- Ti8CrBi2 (Immm): r2SCAN ρλ along the worst axis 39.2 ×10⁻¹⁶ Ω m²
- Y8Ge3CTe4 (R-3m, No. 166): r²SCAN+rVV10 ρλ along the worst axis 220 ×10⁻¹⁶ Ω m²
- YMnFeP2 (I-4m2, No. 119): r2SCAN ρλ along the worst axis 41.2 ×10⁻¹⁶ Ω m²
- Sc4TiZn5 (P4/mmm, No. 123): r2SCAN ρλ along the worst axis 16.7 ×10⁻¹⁶ Ω m²
- Mn2S3 (R-3, No. 148): r2SCAN ρλ along the worst axis 79.6 ×10⁻¹⁶ Ω m²
- La2Mg3Pt2Al (Cm, No. 8): r2SCAN ρλ along the worst axis 33.9 ×10⁻¹⁶ Ω m²
- Zr2Te3 (C2/m, No. 12): r²SCAN+rVV10 ρλ along the worst axis 31.9 ×10⁻¹⁶ Ω m²
- Ba2Pd3ZnSn4 (P-4m2, No. 115): r2SCAN ρλ along the worst axis 32.1 ×10⁻¹⁶ Ω m²
- Ca2MgPd4Ge3 (P-4m2, No. 115): r2SCAN ρλ along the worst axis 21.5 ×10⁻¹⁶ Ω m²
- Sc3Pd2Ga7 (Cmmm, No. 65): r2SCAN ρλ along the worst axis 34.7 ×10⁻¹⁶ Ω m²
- Ti2NbNi (P4/mmm, No. 123): r2SCAN ρλ along the worst axis 14.3 ×10⁻¹⁶ Ω m²
- Zr4CSb2As (P-3m1, No. 164): r2SCAN ρλ along the worst axis 26.5 ×10⁻¹⁶ Ω m²
- Sr2Pt4InBi3 (P-4m2, No. 115): r²SCAN+rVV10 ρλ along the worst axis 46.5 ×10⁻¹⁶ Ω m²
- Hf4CS5 (C2/m, No. 12): r2SCAN ρλ along the worst axis 58.4 ×10⁻¹⁶ Ω m²
- Sc2Rh5In (Pbam, No. 55): r2SCAN ρλ along the worst axis 18.0 ×10⁻¹⁶ Ω m²
- La6CoPt2Br3 (C2/m, No. 12): r²SCAN+rVV10 ρλ along the worst axis 152 ×10⁻¹⁶ Ω m², spin polarization of the current -11 %
- trigonal Bi2Ge2Te5: r²SCAN+rVV10 ρλ along the worst axis 506 ×10⁻¹⁶ Ω m²
- MnAu6Zn2 (C2/m, No. 12): r2SCAN ρλ along the worst axis 19.4 ×10⁻¹⁶ Ω m²
- La3Ir2Ga2 (Pbcm, No. 57): r2SCAN ρλ along the worst axis 54.2 ×10⁻¹⁶ Ω m²
- LaYMg2Au4 (R-3m): r2SCAN ρλ along the worst axis 19.8 ×10⁻¹⁶ Ω m²
- Sc2MgRh (P4/mmm, No. 123): r2SCAN ρλ along the worst axis 17.3 ×10⁻¹⁶ Ω m²
- La3Pd2Ga2 (Pbcm, No. 57): r2SCAN ρλ along the worst axis 47.4 ×10⁻¹⁶ Ω m²
- V5Ge3 (P63/mcm, No. 193): r2SCAN ρλ along the worst axis 33.3 ×10⁻¹⁶ Ω m², spin polarization of the current 21 %
- Hf2TiN3 (I4/mmm, No. 139): r2SCAN ρλ along the worst axis 21.6 ×10⁻¹⁶ Ω m²